an extra N atom in amorphous Ru50Ta50, mean over cells by r2SCAN on a learned potential's geometries (remark: a learned potential made the glass; too high, as those sites weren't relaxed in DFT) → median energy of its other sites above the most stable 1.64 eV
one additional O atom incorporated in an amorphous W2N matrix, mean of the per-cell values by r2SCAN on a learned potential's geometries (remark: a learned potential made the glass; too high, as those sites weren't relaxed in DFT) → median energy of its other sites above the most stable 2.06 eV